Calculated properties

Q: What does DFT-r2SCAN give for an ordered alloy with aluminum at a site fraction x = 1/4 on the gallium sublattice of GaN [P6_3mc] (wurtzite structure, neutral Ga3AlN4 cell of symmetry P3m1, Al fills whole (0001) planes, in shear on (10-10) along [-12-10], other stresses relaxed)?
A: The volume change (at 21% shear strain) is -1.4 %, the volume change (at 24.5% shear strain) is -2.1 %, the volume change (at 28% shear strain) is -3.0 %, the volume change (at 29.8% shear strain) is -3.5 % and the volume change (at 31.5% shear strain) is -4.1 %.

Q: What does optB88-vdW//PBE0-D3(BJ) give for the gas-phase reaction Al(CH3CH(CH2)CH3)2(dmap) → Al(CH3CH(CH2)CH3)(dmap) + CH3CH(CH2)CH3 (dmap: 1-dimethylamino-2-propoxide) (remark: not checked against measurements)?
A: The reaction enthalpy at 298 K is 325.6 kJ/mol.

Q: What does RPBE//rev-vdW-DF2 give for the reaction Ru(Cp)* + H* → Ru* + CpH* on Al-terminated RuAl(100) (remark: the path may rise further; only an estimate, as no saddle converged)?
A: The activation barrier from the separately adsorbed reactants is 2.51 eV.

Task: estimate the DFT-HSE06 result for the point defect Cl_C in cubic diamond (C) (remark: a charge may not be stable; the host's gap may be too narrow).
Answer: transition level above valence band (-1/-2) 5.27 eV and transition level below conduction band (-1/-2) 0.03 eV

Q: What does rev-vdW-DF2 give for Co(cyclo[CCHCHCHCH])Cp adsorbed on Al/Co-terminated CoAl(110)?
A: The net Bader charge on the adsorbate is -0.93 e, the work function change on adsorption (one adsorbate per 1.6 nm²) is -0.72 eV and the highest harmonic wavenumber of the adsorbate is 3150 cm-1.

Q: What does r²SCAN+rVV10+SOC give for free-standing InSe monolayer with an K adatom (remark: depends on the cell's size; such values missed their lab check)?
A: The transition level above valence band (0/-1) is 2.64 eV, the transition level below conduction band (0/-1) is -0.59 eV and the transition level relative to the vacuum level (0/-1) is -3.60 eV.

Q: What does BEEF-vdW on rev-vdW-DF2 geometries give for an ordered monolayer of the alkyne C8H6 (R-C≡CH → RCC* + ½ H2, R = phenyl) on bare (110)-oriented tungsten surface (remark: this kind of calculation missed its lab check)?
A: The packing density with the lowest energy per molecule (out of 3.54, 4.04 and 4.72) is 3.54 molecules/nm².

Q: What does LAK on r²SCAN geometries give for a Ga atom (bonded to 5 O at 1.87 to 2.06 Å) in amorphous oxide with a metal composition of In:Ga:Zn = 4:1:1 (defect-free, quenched sample 1) (remark: such values missed their lab check; a learned potential made the glass)?
A: The quadrupole coupling C_Q of ⁷¹Ga is 11.5 MHz.

Task: estimate the r²SCAN + a Boltzmann size-effect model result for V3PN [Cmcm] ((100) top surface, current along [001], single crystal with fully diffuse surfaces) (remark: not checked against measurements; its bulk resistivity comes from a calculation that missed its lab check; the mean free path is too short for Boltzmann transport to be reliable).
Answer: thin-film resistivity at 295 K (5 nm thick) 59.8 μΩ cm, thin-film resistivity at 295 K (10 nm thick) 55.5 μΩ cm and thin-film resistivity at 295 K (20 nm thick) 53.5 μΩ cm

Task: estimate the r²SCAN+rVV10 result for Gd-doped tetragonal (P42/nmc) Hf0.5Zr0.5O2 with Gd on 6.25% of cation sites and compensating vacancies on 1.56% of O sites (clamped to the polar phase's (111) plane at -2% biaxial strain, in its own lowest orientation, one quasi-random Hf15Zr15Gd2O63 cell) (remark: not checked against measurements; the tetragonal cell is distorted, and is tetragonal only on average; 4f levels left out).
Answer: calculated band gap (counting any defect levels) 4.6 eV

Task: estimate the HSE06 on r²SCAN geometries result for an O atom (of a hydroxyl; neighbours Zn at 2.04 Å (which has 4 O), Zn at 2.18 Å (5 O), In at 2.24 Å (5 O); H at 0.968 Å; 0.97 Å from the defect) at interstitial H (charge -1; as a hydroxyl; nearest metals Zn at 2.5 Å, In at 2.7 Å, Zn at 2.7 Å, Ga at 3.0 Å and Zn at 3.2 Å) in low-density amorphous structure of InGaZnO4 at 5.24 grams per cubic centimetre (remark: such values missed their lab check; a learned potential made the glass; metals trap two of the electrons, and in HSE06 such forms are almost never as stable as charge +1; includes a lasting rearrangement of the glass).
Answer: quadrupole coupling C_Q of ¹⁷O -6.63 MHz and field-gradient asymmetry η 0.28

Q: What does r²SCAN + transition-state theory with r²SCAN vibrations give for the Si vacancy on the Pd/Si-terminated (10-10) surface of Fe2P-type Pd2Si (ideal cut, lowest-energy termination) (remark: this method missed its lab check on pure metals' adatoms; the vibrations may not be converged with the k-points; the crystal distorts easily, so it may depend on the cell; may be far off, as the crystal is nearly unstable)?
A: The log10 of the defect's own diffusion coefficient in cm²/s at 300 °C (along [001]) is -14.2, the log10 of the surface mass-transport diffusivity δD in cm³/s at 100 °C (along [001], stoichiometric crystal) is -36.2, the log10 of the surface mass-transport diffusivity δD in cm³/s at 300 °C (along [001], stoichiometric crystal) is -27.1 and the log10 of the surface mass-transport diffusivity δD in cm³/s at 400 °C (along [001], stoichiometric crystal) is -24.4.

Task: estimate the optB86b-vdW result for an anti-aligned ZrSe2 bilayer with a lateral offset midway between those of AbC AcB and AbC BaC stacking (under a vertical pressure of 1 GPa, sites lettered from the bottom, anions in capitals) (remark: not checked against measurements; sensitive to the choice of valence shells).
Answer: energy (enthalpy) relative to AbC AcB stacking 19.03 meV per unit cell and interlayer spacing between the facing atomic planes 3.020 Å

Task: estimate the DFT-r2SCAN result for cubic (zinc blende) GaN with 8.33% cation substitution by Be and 8.33% anion substitution by O (stress-free, one quasi-random Ga44Be4N44O4 cell) (remark: the same calculation in HSE06 missed its lab check).
Answer: calculated band gap (counting any defect levels) 2.3 eV

Q: What does HSE06+rVV10 on r²SCAN+rVV10 geometries give for Mn (single atom) / free-standing 1L h-BN with tetravacancy (1 N + 3 adjacent atoms missing) (remark: the same calculation in r2SCAN+rVV10 missed its lab check)?
A: The binding energy (at its deepest site, against the free atom, positive if bound) is 7.50 eV and the energy relative to an adatom on the pristine sheet (at its deepest site) is -7.32 eV.

Task: estimate the RPBE//r²SCAN+rVV10 result for the reaction H(g) → H(surface) on initially bare Si(100), with buckled dimers (p(2×2)), after adsorbing 10.2 H per nm² (1.18 nm² cell) (remark: r2SCAN+rVV10 missed its lab check on metals; a rebuilt layer, which a real surface needn't reach).
Answer: mean reaction energy (from zero up to this coverage) -2.86 eV